Calculated properties

We ran PBEsol on wurtzite Al0.75Sc0.25N with Ga on 16.7% of the cation sites ((0001) film at -1% biaxial strain, one quasi-random Al28Sc12Ga8N48 cell, single domain) (remark: the same calculation in r2SCAN+rVV10 missed its lab check) and found that its piezoelectric constant d33,f of a clamped film (along its normal) is 6.74 pm/V.

We ran HSE06-D3(BJ)//r2SCAN+rVV10 on acetylacetone (enol) adsorbed on a-Al2O3 with a surface OH coverage of 7.2 per nm² (supercell area of 1.11 nm²) (remark: not checked against measurements; one patch of a glass that a learned potential made; the slab has a lower form) and found that its molecular adsorption energy (negative if bound) is -1.39 eV.

We ran r2SCAN+rVV10//rev-vdW-DF2 on Mo(cyclo[CCHCHCHCHCH])(C6H6) adsorbed on Mo(110) precovered with 11.4 O per nm² (A = 1.75 nm²) (remark: the same calculation in rev-vdW-DF2 missed its lab check on clean surfaces; the layer rearranges into a higher form than its reference, and a lower one may exist; the layer has a lower arrangement that the search missed; it binds differently on the clean surface) and found that its change in adsorption energy from the clean surface (positive if weaker) is 2.09 eV.

We ran r2SCAN+rVV10 on the band of the N-H stretch of hydrogen-bonded NH2 bonded to two Si (the lower in wavenumber of 2 such; one mode per cell) at the reacting site before the step N-MoCl4* + NH3 → N-MoCl3(NH2)* + HCl (earlier: MoCl5 binds at N-H and loses Cl as HCl; one surface proton had also moved) on β-Si3N4(0001) with 6.0 NH2/nm² and 6.0 NH/nm² (simulation cell of 1.5 nm²) and found that its mean length of the stretching bonds is 1.051 Å, its Cartesian force constant between the bond's two atoms (along the bond) is 28.1 eV/Å² and its hydrogen-bond length from H to N is 1.95 Å.

When MoZrSi in Pnma, orthorhombic (DFT-r2SCAN optimised structure, b_0 < a_0 < c_0) is calculated with LAK, the ballistic conductance per area (across the (001) plane) is 0.339 ×10¹⁵ S/m², the ballistic conductance per area (across the (100) plane) is 0.376 ×10¹⁵ S/m², the ballistic conductance per area (across the (010) plane) is 0.289 ×10¹⁵ S/m², the ballistic conductance per area (across the (110) plane) is 0.302 ×10¹⁵ S/m², the ballistic conductance per area (across the (101) plane) is 0.358 ×10¹⁵ S/m² and the ballistic conductance per area (across the (011) plane) is 0.290 ×10¹⁵ S/m².

We ran PBEsol ΔSCF on HSE06 geometries on an O atom (bonded to 2 Si at 1.64 to 1.66 Å with an angle of 134°; 2.7 Å from the defect's centre; 3.1 Å into the amorphous SiO2 from the interface) at an O vacancy (charge 0; 5.3 Å into the amorphous SiO2 from the interface) in a stack of SiO2 on Si(001) (remark: atoms' shifts narrowly missed their lab check; one small model of the interface) and found that its core-level O 1s binding-energy shift (relative to the mean line inside the amorphous SiO2 without the defect) is -0.49 eV, its initial-state part of the O 1s shift (relative to the mean line inside the amorphous SiO2 without the defect) is -0.06 eV and its final-state (screening) part of the O 1s shift (relative to the mean line inside the amorphous SiO2 without the defect) is -0.43 eV.

We ran r²SCAN on Al migration by the vacancy mechanism in Ir in Fm-3m (on Ir's site, paired with a vacancy of Ir) (remark: not checked against measurements) and found that its migration barrier (in all three dimensions) is 2.38 eV, its top of the highest hop in which the guest moves (above the lowest guest-vacancy pair) is 0.69 eV and its solute-vacancy binding energy (positive if they attract) is -0.06 eV.

We ran PBE0-D3(BJ)//ωB97X-D3(BJ) on the gas-phase dissociative ionization e⁻ + Si(iBu)F3 → SiF3 + iBu⁺ (rearranged) + 2 e⁻ (remark: not checked against measurements) and found that its thermochemical threshold energy at 0 K is 10.49 eV.

When a freestanding [0001]-oriented nanowire, 1.22 nm in diameter, of Ru (ruthenium) in P63/mmc, hexagonal (37 atoms/cell) is calculated with RPBE on rescaled r2SCAN geometries (remark: not checked against measurements), the excess energy over the bulk crystal (0 K) is 0.853 eV/atom and the excess energy per nominal surface area (0 K) is 3.02 J/m².

We ran r²SCAN on Y5Si3C in P63/mcm, hexagonal (r²SCAN geometry) and found that its product ρλ of resistivity and mean free path (constant mean free path, along a) is 64.6 ×10⁻¹⁶ Ω m², its product ρλ of resistivity and mean free path (constant mean free path, along c) is 14.8 ×10⁻¹⁶ Ω m² and its product ρλ of resistivity and mean free path (constant mean free path, from the conductivity's mean over directions) is 30.5 ×10⁻¹⁶ Ω m².

We ran optB88-vdW//rev-vdW-DF2 on SiHCl2_ads → SiHCl_ads + Cl_ads on silicon-terminated TaSi2(10-12) (remark: not checked against measurements) and found that its reaction energy (each species adsorbed separately) is -0.40 eV.

We ran r2SCAN ΔSCF on a Ga atom (neighbours O at 1.82, 1.84, 1.90 and 1.91 Å; nearest metal In at 3.17 Å; 2.36 Å from the defect) at interstitial H (charge +1; as a hydroxyl; nearest metals Ga at 2.4 Å, In at 2.7 Å, Ga at 3.0 Å, Ga at 3.0 Å and In at 3.1 Å) in amorphous In-Ga oxide (In:Ga = 1:1) (remark: not checked against measurements; a learned potential made the glass; without the cell's charged background, about 0.2 eV higher per unit of positive charge) and found that its core-level Ga 2p binding-energy shift (relative to its element's mean in the defect-free film) is 0.58 eV.

When the F-for-O substitution in amorphous In-Zn oxide with 1 In to every 3 Zn (site-averaged, Fermi level at the conduction band minimum (n-type limit), ½F2 and ½O2 references) is calculated with DD-PBE0 (remark: a learned potential made the glass; not checked against measurements; some sites trap no further electrons), the formation energy (charge +1) is -0.79 eV.

When perovskite SrTiO3 with 1 Sn for Ti in 8 formula units (stress-free, space group R3, pseudocubic axes a ≤ b ≤ c) is calculated with PBEsol on r2SCAN+rVV10 geometries (remark: not checked against measurements), the mean Born effective charge of Sr along a is 2.55 e, the mean Born effective charge of Sr along b is 2.55 e, the mean Born effective charge of Sr along c is 2.55 e, the mean Born effective charge of Ti along a is 6.77 e, the mean Born effective charge of Ti along b is 6.77 e and the mean Born effective charge of Ti along c is 6.77 e.

We ran PBEsol on W at the Mo(110)/β-Si3N4(0001) coincidence interface (1 solute per 1.05 nm², 15:2 surface unit cell match, twist angle 19.5°, Si3N4 strain 3.6% and 1.5%) (remark: not checked against measurements; an idealized interface, with no sites tried inside the Si3N4) and found that its segregation energy from a substitutional site in bulk Mo (negative if bound) (most stable site) is -0.01 eV.

We ran r2SCAN+rVV10 on the reaction SbH3(g) → SbH2* + H* (dissociative adsorption) at the two atoms of one dimer (bare Si and bare Si) on H/Si(001)-(2×1), H-covered everywhere but the reaction site (surface supercell of 2.36 nm²) and found that its zero-point correction to the activation barrier (from the adsorbed state) is -0.06 eV, its zero-point correction to the transition-state energy (relative to the separated reactants) is -0.01 eV, its zero-point correction to the adsorption energy before reaction is 0.06 eV and its zero-point correction to the reaction energy (from the separated reactants to the product) is 0.08 eV.

When the nitrogen-on-oxygen substitutional defect in amorphous indium-gallium-zinc oxide (In:Ga:Zn molar ratio of 2:2:1) (on a threefold-coordinated O site with Ga (1.83, 1.99 Å) and In (2.14 Å) neighbors in the pristine host) is calculated with HSE06 (relaxed in HSE06) (remark: a learned potential made the glass; not checked against measurements, and a related check on crystals missed; one site in one model), the effective correlation energy U is 0.66 eV.

We ran r2SCAN+rVV10 on the band of the Al-N stretch of NH bonded to Al and Hf (mixed with the Hf-N stretch of NH bonded to Al and Hf; wag of NH2 bonded to Al and Hf; one mode per cell) at the reacting site after the step N-H* + HfCl4 → N-HfCl3* + HCl on NH2/H-terminated AlN(10-10) (one NH2 on each surface Al, one H on each surface N) (simulation cell of 0.9 nm²) (remark: the product may have lower forms) and found that its mean length of the stretching bonds is 1.826 Å.

When an Ag atom occupying a N lattice site in WN (tungsten mononitride) in Pm-3m, cubic (Δμ_i ≤ 0 and vacancy E_f ≥ 0 as the only bounds on the rich limits, no limits from other compounds) is calculated with r²SCAN (remark: not checked against measurements), the solution energy (W-rich, Ag from bulk Ag) is 4.49 eV and the solution energy (N-rich, Ag from bulk Ag) is 5.45 eV.

When gaseous BH(NMe2)2 (name: bis(dimethylamino)borane) is calculated with B2GP-PLYP-D3(BJ)//ωB97X-D3(BJ), the vertical ionization energy is 7.78 eV.

We ran r2SCAN+rVV10 on a 4-atom Ni cluster on W(110) (lowest heaped or upright form) and found that its shortest Ni-Ni distance within the cluster is 2.26 Å, its shortest distance to a surface W atom is 2.36 Å, its net Bader charge on the cluster is -1.11 e, its net Hirshfeld spin moment on the cluster is 1.3 μB and its adhesion energy against the free cluster frozen in this shape (positive if bound) is 11.09 eV.

We ran B2GP-PLYP-D3(BJ)//ωB97X-D3(BJ) on gaseous CoMe(CO) (name: carbonyl(methyl)cobalt) (remark: not checked against measurements) and found that its vertical ionization energy is 8.89 eV, its adiabatic ionization energy is 8.36 eV and its vertical electron affinity is 0.34 eV.

We ran PBE0-D3(BJ)//ωB97X-D3(BJ) on the gas-phase ion-pair formation e⁻ + Hdmap → (CH3)2NCH2CHCH3⁺ (rearranged) + OH⁻ + e⁻ (parent molecule: 1-dimethylamino-2-propanol) (remark: not checked against measurements) and found that its thermochemical threshold energy at 0 K is 7.24 eV.

When monoclinic P21/c HfO2 with 6.25% cation-site B doping and 1.56% of O sites vacant for charge compensation (zero pressure, one Hf30B2O63 SQS) is calculated with r2SCAN+rVV10 (remark: not checked against measurements), the Hill bulk modulus is 212 GPa and the Hill shear modulus is 97 GPa.